First-principles data

| compound | symmetry | system | theory | remark | relaxation energy (charge -1, from the geometry of charge -2) [eV] | Huang Rhys factor (charge -1, from the geometry of charge -2) | effective phonon energy (charge -1, along the -1/-2 configuration coordinate) [meV] | relaxation energy (charge -2, from the geometry of charge -1) [eV] | Huang Rhys factor (charge -2, from the geometry of charge -1) | effective phonon energy (charge -2, along the -1/-2 configuration coordinate) [meV] |
|---|---|---|---|---|---|---|---|---|---|---|
| IGZO | P2/m, No. 10 | pair made of a Li substitutional on Zn and a N substitutional on O, cation-ordered structure, O site coordinated by 2 Ga + 2 Zn (mean distance 2.03 Å), total magnetic moment 1 μB for q = -1 and 0 μB for q = -2 | DFT (r2SCAN) | the pair isn't bound at some charges; one charge would lose its carrier to a band; such values missed their lab check | 1.40 | 65 | 19 | 1.02 | 40 | 21 |